First-principles data

Crystal, Symmetry, Case, Functional, Remark, Result
IrPt3, Pm-3m, -, r2SCAN+rVV10, -, ΔE_f 0.1 eV/atom
NiBi2, C2/m, +0.8% uniaxial deformation along [001], DFT-r2SCAN, without LO-TO splitting, top zone-centre optical mode 213 1/cm